Calculations on ZrMoMn (space group Imma) (double counting: fixed, kelvin: 600) with PBEsol+DMFT at 600 K with a fixed double counting yield a magnetic-ion PDOS normalized to the total DOS at the poorer DMFT gap edge (0 when the gap is absent or determined by a wide band) of 0.00 %.

With r2SCAN+rVV10, we obtain for MgSb5 (space group P-3m1) a formation enthalpy of -0.02 eV atom⁻¹.

Calculations on Fe$_4$Be$_{21}$B$_3$ (space group R$\bar{3}$m, No. 166) with r2SCAN yield a formation enthalpy of -0.09 eV atom⁻¹.

With HSE06, we obtain for CdMn$_4$Se$_5$ (space group Cmcm, No. 63) a computed minimum direct band gap of 2.40 eV.

Calculations on LaCuO$_2$ (space group P4/mmm, No. 123) with r2SCAN yield a net spin moment of 0.00 μB per atom.

Calculations on ZnSn3Sb2 (space group I-4m2) with r2SCAN+rVV10 yield a G-modulus of 26 GPa and an elastic modulus of 66 GPa.

With r2SCAN+U, we obtain for spinel CoFe$_2$O$_4$ an energy lowering from the trial's own spin structure to the most stable one found, whether collinear or non-collinear of 0.0 meV per magnetic atom, a stabilisation energy of non-collinear magnetic order at fixed crystal structure of 0.0 meV per magnetic atom, a stabilisation energy of non-collinear magnetic order with respect to the lowest-energy collinear order of 0.0 meV per magnetic atom, an energy gain of noncoplanar order over the lowest coplanar or collinear state of 0.0 meV per magnetic atom, a stabilization energy of the lowest collinear or noncollinear state relative to the ferromagnet of 93 meV per magnetic atom and a μ₀M (noncollinearity allowed) of 1.08 T.

With r2SCAN+D4, we obtain for TiIBr (space group P3m1, No. 156) (remark: the magnetic order is undecided) a largest atom-resolved magnetic moment of 1.55 μB and a J$_s$ of 0.00 T.